DFT results

[PBEsol] Cu5Co3 (P4/mmm, No. 123): calculated electronic band gap = 0.00 eV